First-principles data

Q: What does r2SCAN give for the Zr–vacancy complex (ZrSi–VO) in α-quartz silica (charge +2) (remark: such values missed their lab check; an unsure alignment)?
A: The initial-state O 1s BE shift vs. pristine bulk (one atom, 2.4 Å from defect center) is 1.11 eV, the initial-state O 1s ΔBE referenced to the defect-free host (1 atom, distance to defect center 2.7 Å, algebraic minimum over 2 nonequivalent sites at that distance) is 1.00 eV, the initial-state O 1s core-level binding energy shift relative to the pristine crystal for an atom 2.7 Å from the defect center (higher value of 2 inequivalent site types at that distance) is 1.70 eV, the initial-state Si 2p BE shift vs. pristine bulk (one atom, 2.9 Å from defect center) is 2.24 eV, the initial-state O 1s BE shift vs. pristine bulk (one atom, 2.9 Å from defect center) is 1.80 eV and the initial-state O 1s BE shift vs. pristine bulk (one atom, 3.0 Å from defect center) is 0.93 eV.